With PBEsol, we obtain for the band of the antisymmetric Si-N stretch of NH bonded to two Si (mixed with the bend of NH bonded to two Si; one mode per cell) on amorphous Si3N4 with 4.3 F and 4.3 NH per nm² (cell covering 1.2 square nanometres) (remark: not checked against measurements; one small patch, and a learned potential made the glass; rough, from few k-points) an IR intensity per cell summed over both in-plane directions of 290 km/mol. Calculations on perovskite SrTiO3 with 2 La for Sr and 1 Sr vacancy in 8 formula units (lowest arrangement found, stress-free, space group P-4m2, pseudocubic axes a ≤ b ≤ c) with LDA (remark: the same calculation in PBEsol on the r2SCAN+rVV10 structure missed its lab check) yield an ε_∞ along a of 6.34, an ε_∞ along b of 6.34 and an electronic (ion-clamped) permittivity along c of 6.40. Calculations on hexagonal intermetallic SrCo2Al9 (space group P6/mmm) (r2SCAN-relaxed structure) with r2SCAN + Boltzmann transport with a constant mean free path (remark: this method missed its lab check) yield a 295 K ordinary Hall coeff. (low field, B along a, − for electrons, + for holes) of 12.8 ×10⁻¹⁰ m³/C, a R_H (ordinary, B → 0, B ∥ c, T = 295 K, negative if electron-like) of 6.59 ×10⁻¹⁰ m³/C and an ordinary R_H at 295 K (low-field limit, directional average, negative if electron-like) of 10.7 ×10⁻¹⁰ m³/C. Calculations on gaseous BMe(NMe2)2 (name: bis(dimethylamino)(methyl)borane) with ωB97X-D3(BJ) yield a zero-point energy E_ZP of 5.689 eV. With r2SCAN+rVV10, we obtain for an unsupported (111) nanosheet of 5 cation layers taken from the cubic P-43m polymorph of HfO2 (at -3% biaxial strain, bare, held to its symmetry) (remark: the same calculation in HSE06 missed its lab check; keeps its phase only while its symmetry is held; the k-mesh can miss a band edge) a bulk-referenced ionization potential of the positively polarized surface of 7.35 eV and an ionization energy from the bulk VBM at the negative polar surface of 7.93 eV. With r2SCAN on HSE06 geometries, we obtain for Ni_In in c-In2O3 (charge -1, spin 1, on the In site with 6 O at a mean 2.18 Å, about S6 symmetry, nucleus: O with 4 In at 2.13 to 2.23 Å, 4.55 Å from the atom with the most spin, mean of 6 alike) a nuclear quadrupole coupling constant of ¹⁷O of 1.46 MHz and a Voronoi spin population of the atom of 0.002 electrons. With HSE06 on r2SCAN geometries, we obtain for a Ga atom (neighbours O at 1.83, 1.83 and 1.86 Å; H at 1.64 Å; nearest metal Zn at 3.09 Å; 1.64 Å from the defect) at an O vacancy holding two H (charge +2; as one H on metal and a hydroxyl; the missing O was bonded to 1 Ga and 2 Zn; nearest metals Ga at 2.1 Å, Zn at 2.2 Å, Zn at 2.5 Å, Zn at 3.3 Å and Ga at 3.9 Å) in amorphous InGaZnO4 of low density (5.53 g/cm³) (remark: such values missed their lab check; a learned potential made the glass) a quadrupole interaction constant C_Q of the ⁷¹Ga nucleus of -12.9 MHz and an EFG asymmetry parameter η of 0.38. With RPBE on r2SCAN+rVV10 geometries, we obtain for Pd on pristine free-standing 1L h-BN (single atom) (remark: the same calculation in r2SCAN+rVV10 missed its lab check) an E_ads at the most favorable site, referenced to the isolated atom, positive for binding of 0.48 eV and a relative energy of the permeation transition state (reference: isolated atom) of 6.00 eV. Calculations on thermal ALD of Ru on Ru(0001) from Ru(Me-amd)2(CO)2, then NH3 (doses: 10 Pa for 2 s then 100 Pa for 10 s, with 5 s purges, Me-amd: N,N'-dimethylacetamidinate) with a mean-field microkinetic model on RPBE//rev-vdW-DF2 (worse than guessing on published processes) (remark: this model missed its lab check; the model has no sink for the precursor's carbon, so any that stays limits growth; no growth of Ru; that may be false, as this functional puts deposition too far uphill) yield a net Ru atom uptake per ALD cycle at 100 °C of 0.00 atoms/nm², a net Ru atom uptake per ALD cycle at 200 °C of 0.00 atoms/nm², a net Ru atom uptake per ALD cycle at 300 °C of 0.00 atoms/nm² and a net Ru atom uptake per ALD cycle at 400 °C of 0.00 atoms/nm². With RPBE at r2SCAN's lattice, we obtain for C_O-P_Si in α-quartz SiO2 (charge +1, C1 symmetry, atom: the defect's C, with 1 P and 1 Si as neighbours) a highest single-atom vibrational wavenumber with all other atoms frozen of 1008 cm⁻¹. With harmonic transition-state theory on RPBE//rev-vdW-DF2, we obtain for the elementary step SiClCH3* + * → SiCH3* + Cl* on NiSi2(111) with Si termination a log10 of the rate constant of the forward reaction in s⁻¹ at 200 °C of 10.1, a log10 of the rate constant of the forward reaction in s⁻¹ at 300 °C of 10.6, a log10 of the rate constant of the forward reaction in s⁻¹ at 400 °C of 10.9 and a log10 of the reverse rate constant in s⁻¹ at 300 °C, per site at unit coverages of 7.8. With r2SCAN+rVV10//rev-vdW-DF2, we obtain for an adlayer of atomic Si on Si-terminated TiSi(210) (axes b < c < a) (0.97 nm² of surface per periodic cell) (remark: not checked against measurements; lies above a mixture of thinner and denser layers in rev-vdW-DF2) an adlayer formation energy per adsorbate at 4.1/nm², with gaseous SiH4 and H2 as reference states of -0.09 eV, an adlayer formation energy per adsorbate at 6.2/nm², with gaseous SiH4 and H2 as reference states of -0.07 eV, an adlayer formation energy per adsorbate at 8.2/nm², with gaseous SiH4 and H2 as reference states of -0.07 eV, an adlayer formation energy per adsorbate at 10.3/nm², with gaseous SiH4 and H2 as reference states of -0.13 eV and an adlayer formation energy per adsorbate at 12.3/nm², with gaseous SiH4 and H2 as reference states of -0.12 eV.